[hybrid DFT (HSE06)] alpha-diarsenic triselenide, palladium substituting for arsenic, on the 4e site with 3 Se neighbours at a mean 2.42 Å: luminescence band width at room temperature for capture of a hole by the defect with charge -1 = 0.35 eV